Within LAK on r2SCAN geometries, an O atom (bonded to 2 Ga and 1 Zn at 1.85 to 1.92 Å) in InGaZnO4 in a low-density amorphous state at 5.24 g/cm³ (defect-free, quenched sample 7) (remark: such values missed their lab check; a learned potential made the glass) is found to have a ¹⁷O QCC (C_Q) of 4.32 MHz.